{"compound": "cubic TaC", "space_group": "Fm-3m, #225", "system": "copper atoms randomly occupying tantalum lattice sites, 2.9 defects per 100 lattice sites, i.e. 6% of the Ta sublattice", "method": "DFT-PBEsol", "typical spacing from one copper atom to the closest other copper atom [Å]": 4.43, "typical shortest Cu–Ta distance for each Cu atom [Å]": 2.91, "typical shortest Cu–C distance for each Cu atom [Å]": 2.10, "typical spacing from one tantalum atom to the closest other tantalum atom [Å]": 3.10, "typical shortest Ta–C distance for each Ta atom [Å]": 2.19, "typical spacing from one carbon atom to the closest other carbon atom [Å]": 3.11}